Calculated properties

AlN4Sc2Y in No. 10, -1.5% uniaxial strain parallel to [010] / PBEsol / longest distance from Sc to its first shell of neighbours: 2.308 Å / mean transverse strain: 0.379 %
AlN6Sc2Y3 in No. 8, (100) plane strained biaxially by +0.8% / r2SCAN / longest distance from Sc to its first shell of neighbours: 2.398 Å / strain normal to the (100) plane: -0.645 %
Ge3Sc2Se3Te3 in C2/m, -0.8% uniaxial strain along [001] / PBE / longest distance from Sc to its first shell of neighbours: 3.030 Å / mean transverse strain: 0.230 %
O6ScSr2Ta in No. 15, (001) plane strained biaxially by +0.5% / PBEsol / longest distance from Sc to its first shell of neighbours: 2.097 Å / strain normal to the (001) plane: -0.448 %